DFT results

clean (111) facet of Cu, inhibitor layer of ethanethiol (bound by EtSH → C2H5S* + ½ H2), 1.48 nm² cell, 0.7 molecules per nm² by r²SCAN+rVV10 -> mean d(S-Cu) of the bonds to the surface 2.38 Å, average Bader charge on each molecule's largest adsorbed fragment -0.35 e, Δμ<sub>z</sub> of the cell relative to the uninhibited surface, with z along the outward normal and positive meaning positive end outward 0.33 e Å
amorphous Si<sub>3</sub>N<sub>4</sub> surface with 4.3 NH<sub>2</sub> nm⁻² and 4.3 NH nm⁻², reaction N-H* + Ru(chd)(CO)3 → N-Ru(CO)3(chd·H)* (Ru(chd)(CO)3 = tricarbonyl(1,3-cyclohexadiene)ruthenium), 1.16 nm² cell by rev-vdW-DF2//r²SCAN+rVV10 (remark: not checked against measurements; its edge-sharing tetrahedra may be unusually reactive; one patch of a glass that a learned potential made; the slab has a lower form) -> final-state energy with products adsorbed, relative to reactants at infinite separation 0.63 eV
clean (110) facet of W, reaction [C4H10N]* + MoCl5 → Cl* + [C4H10N]MoCl4 at a full inhibitor layer of butylamine (bound by BuNH2 → C4H10N* + ½ H2; 6.1 per nm²), 1.48 nm² cell, gas at 10 Pa by transition-state theory on optB88-vdW//r²SCAN+rVV10 (remark: not checked against measurements; each molecule is taken to wait as the bound ion; from a constrained structure, not a true saddle; the adsorbed precursor is ionized, so this holds only at about one per cell; the top may be a constrained point on the way into the layer; with estimated vibrations) -> Arrhenius activation energy referenced to the adsorbed state at 400 °C 2.03 eV, lg(k/s⁻¹) for the reaction starting from the adsorbed state, 400 °C -3.0
N vacancy near the interface of pseudomorphic Al<sub>0.25</sub>Ga<sub>0.75</sub>N on GaN(0001), 6.0 Å into the Al0.25Ga0.75N from interface 1, the Ga face, (0001), of GaN against Al0.25Ga0.75N, at a site bonded to 1 Al + 3 Ga by r2SCAN meta-GGA (remark: one site in one model; the same calculation in HSE06 missed its lab check) -> Fermi level position above the GaN VBM where the stable charge state changes between +3 and +1 0.08 eV
wurtzite AlN with Ga on 8.33% of the cation sites and Lu on 8.33% of the cation sites, stress-free, one quasi-random Al40Ga4Lu4N48 cell, single domain by r²SCAN+rVV10 -> clamped-ion contribution to the piezoelectric constant e33 -0.50 C/m², piezoelectric tensor component e33, internal-displacement contribution 2.05 C/m², clamped-ion elastic modulus C33 443 GPa
gas-phase dissociative ionization e⁻ + GaMe2(OMe) → GaMe2⁺ + OCH3 + 2 e⁻ by ωB97M-V//ωB97X-D3(BJ) (remark: not checked against measurements) -> 0 K thermochemical limit for the reaction 9.91 eV
amorphous InGaZnO4 of low density (5.24 g/cm³), Ga atom (bonded to 4 O at 1.83 to 1.89 Å), defect-free, quenched sample 6 by HSE06 on r²SCAN geometries (remark: such values missed their lab check; a learned potential made the glass) -> quadrupole interaction constant C_Q of the ⁷¹Ga nucleus -19.0 MHz
gas-phase ion-pair formation e⁻ + PEt2 → PEt⁻ + C2H5⁺ + e⁻ by B2GP-PLYP-D3(BJ)//ωB97X-D3(BJ) (remark: not checked against measurements) -> 0 K thermochemical limit for the reaction 10.14 eV
O/TiN(111) (1 ML in bulk-continuation N sites, 1/3 of the O present as OH), N atom (in C6H20N3Sn, which has no bond to the surface; bonded to 2 C and Sn) of reacted Sn(NMe2)4 (split into C6H20N3Sn (with H2 from the slab, with no bond to the surface) and C2H7N (with H from the slab, with no bond to the surface)), coverage 1.08 per nm² by r²SCAN ΔSCF on r²SCAN+rVV10 geometries (remark: not checked against measurements; an idealized termination; other products may be lower; the hole is probably overscreened in this small cell; a charge-transfer final state, so the main line may lie higher) -> N 1s binding energy shift with respect to N bound to 2 C and one Sn in gas-phase TDMASn after adding the work function of the adsorbate-free surface -1.16 eV, final-state (screening) part of the N 1s shift (relative to N bonded to 2 C and Sn in gaseous Sn(NMe2)4, after adding the adsorbate-free surface's work function) -0.63 eV
threefold-coordinated C atom with one dangling bond and three Si neighbours, near the interface between SiO<sub>2</sub> and 4H-SiC(11-20), 0.8 Å into the 4H-SiC from interface 1, total charge 0, reaction: C• + H2 → C-H + H by r²SCAN + harmonic transition-state theory (remark: one path at one site in one model; only H's modes are counted; no tunnelling; the same calculation in HSE06 missed its lab check) -> factor by which the forward reaction is faster with hydrogen than with deuterium at 125 °C 4.4, factor by which the forward reaction is faster with hydrogen than with deuterium at 400 °C 2.8, reverse H/D kinetic isotope effect at 125 °C 2.6, reverse H/D kinetic isotope effect at 400 °C 2.0
gaseous ZrCl4(NMe3) by PBE0-D3(BJ) -> permanent dipole moment 5.82 D, HOMO energy level -8.65 eV, theoretical HOMO-LUMO separation 6.41 eV, zero-point energy (ZPE) 338.5 kJ/mol, standard entropy S° at 298 K 481 J/(mol K), harmonic ν̃ of the most intense IR band 397 cm-1
otherwise H-covered Si(111), loss peak (mostly the Si-H stretch of SiH bonded to three Si) in the infrared difference spectrum (after less before, reacting groups only, field normal to the surface, 20 cm-1 line width) of the step SiH2Cl2(g) → SiHCl2* + H* (at two neighbouring top atoms (bare Si and bare Si)), 1.2 nm² cell by r²SCAN+rVV10 (remark: the product may have lower forms) -> harm. freq. 2148 cm-1
tantalum (Ta) in Im-3m, No. 229, in tension along [110], other stresses relaxed by GGA-PBEsol (remark: past the first instability in r2SCAN) -> true stress in tension at 25% strain 32.5 GPa, true stress in tension at 27.5% strain 34.0 GPa, true stress in tension at 30% strain 35.1 GPa, true stress in tension at 32.5% strain 35.7 GPa, true stress in tension at 35% strain 36.0 GPa, true stress in tension at 37.5% strain 35.7 GPa
amorphous phase of In-Ga-Zn-O with 1:4:1 cation stoichiometry, O atom (bonded to 3 Ga; 3.14 Å from the defect) at an O vacancy (charge +2; the missing O was bonded to 1 In and 2 Ga; nearest metals Ga at 1.7 Å, Ga at 2.1 Å, In at 2.8 Å, Zn at 3.0 Å and Ga at 3.4 Å) by r2SCAN meta-GGA (remark: not checked against measurements; a learned potential made the glass; without the cell's charged background, about 0.2 eV higher per unit of positive charge; with the core hole its sign may differ) -> initial-state O 1s core-level shift (CLS) from the mean O binding energy in the defect-free film 0.13 eV, change in the atom's initial-state O 1s binding energy on introducing the defect -0.34 eV
free-standing Hf<sub>0.5</sub>Zr<sub>0.5</sub>O<sub>2</sub> slab (parent phase: polar orthorhombic Pca21, orientation: (101), cation layers: 8), polar axis c, Hf and Zr in alternate planes, with 4 H2O taken up on each face and 1 × (H⁺ taken off on the positive face and H⁺ added on the negative face) per 37 Å² cell by r²SCAN+rVV10 (remark: not checked against measurements) -> surface stress component parallel to the 5.04 Å lattice vector (positive = tensile) 0.57 N/m, surface stress perpendicular to the 5.04 Å cell edge (tensile positive) 0.24 N/m, absolute value of the shear surface stress τ<sub>xy</sub> with x parallel to the 5.04 Å lattice vector 0.27 N/m
Nb + Au system (two neutral atoms in free space), lowest electronic state found, spin-unrestricted by scalar-relativistic r²SCAN -> difference between the numbers of majority- and minority-spin electrons at 1.4 Å 4, difference between the numbers of majority- and minority-spin electrons at 1.5 Å 4, difference between the numbers of majority- and minority-spin electrons at 1.6 Å 4, difference between the numbers of majority- and minority-spin electrons at 1.8 Å 4, difference between the numbers of majority- and minority-spin electrons at 2 Å 4, difference between the numbers of majority- and minority-spin electrons at 2.2 Å 4
4H-SiC in P63mc, interstitial Pt, net spin 1 μB at charge +1 and 0 μB at charge 0 by HISS (remark: this method missed its lab check) -> (+1/0) charge transition level above the VBM 1.37 eV, (+1/0) charge transition level below the CBM 2.31 eV
reaction WS(g) → W(g) + S(g) by ωB97M-V//ωB97X-D3(BJ) (remark: not checked against measurements; includes a large, rough spin-orbit shift; a ground state's spin is unsure) -> BDE at 0 K 5.10 eV
[Ga(H<sub>2</sub>O)<sub>6</sub>]³⁺(aq) + CH<sub>3</sub>O<sub>3</sub>S⁻(aq) ⇌ [Ga(CH<sub>3</sub>O<sub>3</sub>S)(H<sub>2</sub>O)<sub>5</sub>]²⁺(aq) + H<sub>2</sub>O, ligand, in any protonation state: methanesulfonate by ωB97M-V/SMD//B3LYP-D4 with no outer waters (remark: this method missed its lab check; the method's mean absolute error on like measurements is 8.1 log units) -> log10 of the complex formation constant at 25 °C 4.8, standard reaction free energy ΔG° at 25 °C -27.4 kJ/mol
NiAl in Pm-3m, step along [1-11] on the (110) surface, unreconstructed, one layer high, from the vicinal (5 4 -1) surface with terraces 10.5 Å wide, for the Al atom with 12 neighbours within 2.98 Å by GGA-PBEsol -> z − z<sub>bulk</sub> (z along the outward normal of the vicinal surface) 0.18 Å, average bond length change relative to bulk 1.3 %
CF<sub>3</sub> adsorbed on a bare RuAl(110) slab, coverage 1.00 per nm², intact by rev-vdW-DF2 (remark: the same calculation in r2SCAN+rVV10 missed its lab check; at best metastable, as a reacted form is lower in r2SCAN+rVV10) -> binding energy to the surface (negative if bound) -2.31 eV
amorphous MoO<sub>3</sub> slab with a surface OH density of 4.1 per nm², modeling the native oxide on molybdenum, reaction O-H* + MoO2Cl2 → O-MoO2Cl* + HCl at a full inhibitor layer of butylphosphonic acid (bound by BuPO3H2 + OH* → PC4H10O3* + H2O; 3.4 per nm²), less one molecule per cell,, 1.46 nm² cell by ωB97M-V//r²SCAN+rVV10 (remark: not checked against measurements; one patch of a glass that a learned potential made; the reference layer relaxed to a lower form) -> ΔE<sub>rxn</sub> (separated reactants → separated products) 0.16 eV
silyl-transfer reaction BBr<sub>3</sub> + Si<sub>2</sub>H<sub>6</sub> → BBr<sub>2</sub>SiH<sub>3</sub> + SiH<sub>3</sub>Br in the gas phase by CCSD(T)//ωB97X-D3(BJ) (remark: not checked against measurements; its basis overbinds saddles with such heavy atoms, so the barrier is probably too low) -> ΔH‡(298 K) relative to separated reactants on the singlet surface 141.7 kJ/mol
interstitial molecular O<sub>2</sub> in amorphous indium zinc oxide (In:Zn = 1:3), mean over sites beside voids, Fermi level at the conduction band minimum, against O2 gas by r2SCAN meta-GGA (remark: a learned potential made the glass; not checked against measurements, and a related check on crystals missed; without dispersion) -> E<sub>f</sub> (q = 0) 1.11 eV, E<sub>f</sub> (q = -1) 0.62 eV, E<sub>f</sub> (q = -2) 0.54 eV